Compound & System & Theory & Remark & ¹¹⁵In NMR quadrupolar coupling parameter C_Q [MHz] \\
\hline
amorphous indium gallium zinc oxide with an atomic ratio of In:Ga:Zn = 3:1:1 & In atom (bonded to 6 O; 3.62 Å from the defect) at an O vacancy holding one H (charge -1; as H on metal; the missing O was bonded to 4 In; nearest metals In at 2.1 Å, In at 2.1 Å, In at 2.5 Å, In at 2.6 Å and In at 2.8 Å) & LAK on r2SCAN geometries & such values missed their lab check, which had only other elements; a learned potential made the glass; it may ionize in a larger cell; metals trap two of the electrons, and in HSE06 such forms are almost never as stable as charge +1 & -142 \\